DFT results

Task: estimate the r2SCAN+rVV10 result for Li2Tl3InI6 [C2/m].
Answer: mean Bader basin volume (Li) 4.5 Å³, mean Bader basin volume (Tl) 33.5 Å³, mean Bader basin volume (In) 30.6 Å³ and mean Bader basin volume (I) 49.4 Å³

Q: What does r2SCAN meta-GGA give for Au1 Ca4 Pt2 [R3̄m]?
A: The permittivity at 633 nm (ε1) is -2.1 and the permittivity at 633 nm (ε2) is 8.6.

Q: What does r2SCAN meta-GGA give for Au2 Cs2 Tl1 [C2/c]?
A: The states at Fermi level with spin-orbit coupling is 0.30 per eV per atom.

Task: estimate the r2SCAN+U shifted to the HSE06 gap result for Mn1 Ni2 O6 Sb1 [P1].
Answer: refractive index at long wavelengths 2.15, electronic permittivity 4.61, refractive index at 589 nm 2.26, birefringence at long wavelengths 0.160, birefringence at 589 nm 0.202 and onset of direct absorption at 1 per μm 2.55 eV